Computed values

Pt3Zn2 [P4/mmm], (110) surface, 4.0 Å film by HSE06 (remark: doubtful: it includes the strain energy of another functional's geometry) -> surface energy γ 1.75 J m-2
MgBa2S2I2 [I4/mmm, #139], (100) slab, slab thickness = 5.0 Å by PET-MAD-S 1.6 (machine-learned potential) -> surface energy γ 0.39 J m-2
ZnCuAuHf [F-43m, #216], (110) slab, slab thickness = 6.7 Å by LDA (remark: doubtful: it includes the strain energy of another functional's geometry) -> surface energy γ 2.19 J m-2
GaCaLiN2 [P2_1/c, #14], (010) slab, slab thickness = 13.8 Å by PET-OMat-S (machine-learned potential) -> surface energy γ 1.23 J m-2
ordered Zr0.6Ti0.4N [I4/mmm, #139], (001) slab, slab thickness = 11.1 Å by PET-OMat-S (machine-learned potential) -> surface energy γ 0.97 J m-2
AuPt [P4/nmm, #129], (100) slab, slab thickness = 11.2 Å by PET-OMat-S (machine-learned potential) -> surface energy γ 1.37 J m-2
Y2SiSe [I4_1/amd, #141], (001) slab, slab thickness = 8.6 Å by MACE-MPA-0 (machine-learned potential) -> surface energy γ 0.75 J m-2
CuScSrTe3 [P2_1/m, #11], (010) slab, slab thickness = 6.3 Å by PET-OMAD-S (machine-learned potential) -> surface energy γ 0.64 J m-2